Simulation summary

CsTl(SO4)2 in P-3 was studied in r2SCAN, where its effective mass of conduction electrons within the a–b plane equals 1.6 m0 and its m_e* along c equals 3.5 m0.